Simulation summary

Task: estimate the r²SCAN+rVV10 result for a single Al adatom on Al(111) with a 3:1 Al:Ta mixed surface layer (remark: the added element's arrangement is assumed).
Answer: minimum adatom–Al distance at the TS of the lowest-barrier hop 2.70 Å, adatom height at the transition state of the easiest hop, relative to the clean surface's outermost atom 2.04 Å and absolute value of the Hirshfeld-projected spin moment on the adatom, easiest-hop TS 0.00 Bohr magnetons